[ωB97X-D3(BJ)] reactant adduct in the vapor-phase ligand-exchange step TaH3F2 + BH3 → TaH4F + BH2F, singlet state: Mayer bond index of the additional H–B bond joining the two reactants = 0.61, q_Hirshfeld (first reactant fragment) = 0.07 e